Calculated properties

hexagonal ordered GaTe0.75S0.25 in P63mc; TASK; calculated direct–fundamental bandgap difference (TASK): 0.00 eV
tetragonal BiZr2O2 in I4/mmm; DFT-r2SCAN; formation enthalpy: -2.37 eV per atom
tetragonal ZnIn2SnP4 in I-4, temperature: 600, bands: hse06, carriers: electrons, doping: 19; phonons at Γ and the response to a field (r²SCAN+rVV10); zero-frequency dielectric constant ε(0) given to AMSET: 12.6; effective polar optical phonon energy ħω_po: 41 meV
perovskite YTiO3; r²SCAN+U (remark: without scattering by spins); a-axis lattice thermal conductivity κ_lat at 300 K (r2SCAN+U, phonon BTE): 6.33 W m⁻¹ K⁻¹; r2SCAN+U phonon thermal conductivity in the b direction at 300 K from the Boltzmann transport equation: 5.81 W m⁻¹ K⁻¹; phonon thermal conductivity in the c direction at 300 K from the BTE with r2SCAN+U force constants: 5.96 W m⁻¹ K⁻¹; largest principal value of the r2SCAN+U BTE lattice thermal conductivity tensor at 300 K: 6.33 W m⁻¹ K⁻¹; orientation-averaged κph at 300 K with all elements monoisotopic (Boltzmann transport, r2SCAN with a Hubbard U correction): 6.06 W m⁻¹ K⁻¹
orthorhombic zinc silicon nitride; r²SCAN+rVV10; formation enthalpy: -1.02 eV per atom
hexagonal AcN (actinium nitride) in P63mc; DFT-r2SCAN; BTE-calculated LTC along the a axis at 300 K using r2SCAN: 23.77 W m⁻¹ K⁻¹; lattice contribution to the thermal conductivity along b at 300 K (Boltzmann transport, r2SCAN meta-GGA): 23.77 W m⁻¹ K⁻¹; c-axis lattice thermal conductivity at 300 K from the Boltzmann transport equation with r2SCAN: 31.66 W m⁻¹ K⁻¹; κ-weighted median phonon MFP (r2SCAN, BTE, 300 K): 62.0 nm; average lattice thermal conductivity κL at 300 K without isotope scattering (Boltzmann transport equation, r2SCAN): 26.42 W m⁻¹ K⁻¹; τ_4ph⁻¹/τ_tot⁻¹ for heat-carrying modes (r2SCAN-BTE, T = 300 K): 5.0 %
monoclinic CuAlSeS in Cc; DD-r²SCANH with spin-orbit coupling; calculated band-gap energy: 3.04 eV
LiBiSnTe3 in Imm2, (010) surface; r²SCAN+rVV10; vacuum work function: 4.58 eV
Ni2SiO4 in Fd-3m; r²SCAN+U; calculated Kane energy EP of the lowest direct interband transition: 0.00 eV; calculated optical absorption edge minus bandgap: 0.39 eV; birefringence (λ = 589 nm): 0.007; real part of the complex refractive index at 589 nm: 2.02 [measured: Ni2SiO4 (orthorhombic, Pnma): refractive index = 1.976 (at 589 nm, least principal value)]
trigonal Cr2C (dichromium carbide) in P-31m; DFT-r2SCAN (remark: only rough, in a semimetal); plasma frequency anisotropy ωp,mid/ωp,max along the principal axes: 1
orthorhombic CaLaCr2O6 in Pmn21; r²SCAN+U; shear modulus: 92 GPa; Young's modulus of elasticity: 239 GPa
orthorhombic gadolinium manganite; r²SCAN+U with the gap of HSE06, with independent particles; optical constant k of the film at 193 nm: 0.80; film refractive index at 193 nm: 2.55
Ag2CdSiSe4 in I-42m; DFT-r2SCAN; atomic volume: 25.7 Å3/atom
β-trilithium phosphate; DFT-r2SCAN; density: 2.50 g/cc; energy relative to competing phases: -152 meV/atom; cohesive energy per atom: 5.01 eV per atom [measured: density = 2.48 g/cm³ (lithiophosphate, X-ray)]
trigonal Mg5CdO6 in P-3m1, temperature: 300; DFT-r2SCAN; average lattice thermal conductivity κL at 300 K without isotope scattering (Boltzmann transport equation, r2SCAN): 14.54 W m⁻¹ K⁻¹; τ_4ph⁻¹/τ_tot⁻¹ for heat-carrying modes (r2SCAN-BTE, T = 300 K): 8.8 %; κ-weighted median phonon MFP (r2SCAN, BTE, 300 K): 11.5 nm
rhombohedral Ta2Fe3Ge in R-3m, (10-11) slab; DFT-r2SCAN; E_surf: 2.56 J/m2
monoclinic Zr2CuSi2 in C2/m; DFT-r2SCAN; magnetic moment: 0.00 μB per atom
trigonal ScPt2In2 in P-3m1; Meep, on r²SCAN+rVV10; wire-grid PER at 193 nm: 20.0 dB; pass-axis transmittance of the wire grid at 193 nm: 30 %
orthorhombic Ni5Ge in Cmme; r²SCAN, from the Fermi surface; direction-averaged plasma frequency: 2.55 eV
monoclinic PbTi3O7 in P21/m; DFT-r2SCAN; BTE-calculated LTC along the a axis at 300 K using r2SCAN: 2.49 W m⁻¹ K⁻¹; lattice contribution to the thermal conductivity along b at 300 K (Boltzmann transport, r2SCAN meta-GGA): 4.14 W m⁻¹ K⁻¹; c-axis lattice thermal conductivity at 300 K from the Boltzmann transport equation with r2SCAN: 1.81 W m⁻¹ K⁻¹; κ-weighted median phonon MFP (r2SCAN, BTE, 300 K): 6.4 nm; average lattice thermal conductivity κL at 300 K without isotope scattering (Boltzmann transport equation, r2SCAN): 2.81 W m⁻¹ K⁻¹; τ_4ph⁻¹/τ_tot⁻¹ for heat-carrying modes (r2SCAN-BTE, T = 300 K): 10.2 %
orthorhombic LuMnSi in Pnma; r²SCAN+rVV10, from the Fermi surface; direction-averaged plasma frequency: 2.10 eV
orthorhombic Ti3GeO8 in C222; DFT-r2SCAN; shear modulus: 69 GPa; Young's modulus of elasticity: 185 GPa
tetragonal Zr3Te in I-4; DFT-r2SCAN; magnetic moment: 0.00 μB per atom
Mg3SeS2 in P-3m1, temperature: 300, mass of: Se, mass: 32.1; Boltzmann equation in r²SCAN, with Se's mass set to 32.1; coherence fraction κC/(κP + κC) at 300 K from r2SCAN BTE calculations with one element's mass modified: 5.00 %; Γ_4ph/Γ_total of heat-carrying phonons at 300 K (r2SCAN, BTE, mass of one element changed): 19.0 %; mean free path above which phonons carry half of the heat at 300 K (Boltzmann transport equation, r²SCAN, altered mass for one element): 13.3 nm; BTE-calculated LTC along the a axis at 300 K using r2SCAN with one element assigned a different mass: 9.14 W m⁻¹ K⁻¹; b-axis lattice thermal conductivity at 300 K (BTE, r2SCAN) with the atomic mass of one element changed: 9.14 W m⁻¹ K⁻¹; phonon thermal conductivity in the c direction at 300 K from the BTE with r2SCAN force constants and one element assigned a different mass: 9.91 W m⁻¹ K⁻¹
orthorhombic BiGaO4 in Cmmm; DFT-HSE06; magnetic moment: 0.00 μB per atom
CaBi2 in Cmcm; r²SCAN+rVV10; magnetic moment: 0.00 μB per atom
monoclinic Cu2CdGeTe3S in Cm, (001) slab; r²SCAN+rVV10; E_surf: 0.46 J/m2
hexagonal InGaO3; r²SCAN+rVV10 with independent particles and HSE06's gap; Abbe coefficient: 30.8; spread of the absorption onset energy E_onset between polarisations: 0.58 eV; ion-clamped dielectric constant within the independent-particle approximation (IPA): 3.75; photovoltaic efficiency limit for an absorber thickness of 500 nm: 0.7 %; α at λ = 589 nm: 0.00 per μm
trigonal ZrPd2P2 in P-3m1; DFT-r2SCAN; formation enthalpy: -0.90 eV per atom
rhombohedral ScInTe3 in R3m; r²SCAN+rVV10, quasi-harmonic to first order; thermal expansion coefficient along the c axis at 300 K calculated with r2SCAN: 12.2 ppm/K
FeZn in P4/mmm, transition: Curie; r²SCAN linear response; Curie temperature TC in the mean-field approximation (linear-response method): 1537 K; Curie-Weiss temperature from linear response: 1537 K; spin-wave bandwidth (linear response): 820 meV
orthorhombic Ba2Sc2O5 in Pbam; PBE0; static k value: 17.9